Calculated properties

clean α-Al2O3(0001) surface, surface Al atom (bonded to 3 O, and to C of the adsorbate; 0.7 Å above the adsorbate-free surface's top heavy atom) beside reacted SiMe3(OMe) (split into C3H9OSi (on Al and O) and CH3 (on Al)), coverage 0.73 per nm²; r2SCAN ΔSCF on r2SCAN+rVV10 geometries (remark: its lab check passed, but had no case like this; its calibration, in a metal, may not carry over; other products may be lower); binding energy Eb of the aluminum 2p3/2 level with respect to the vacuum level of the surface without adsorbates (calibrated to one measured line): 77.98 eV
clean (110)-oriented NiAl surface, Al atom (bonded to 2 C, and to 2 Ni of the surface) of intact adsorbed AlHMe2, coverage 1.08 per nm²; RPBE ΔSCF on r2SCAN+rVV10 geometries (remark: its lab check passed, but had no case like this; partly dissociated, with a bond stretched by over 18%; its calibration, in a metal, may not carry over); Al 2p3/2 binding energy (referenced to the Fermi level, calibrated to one measured line): 72.31 eV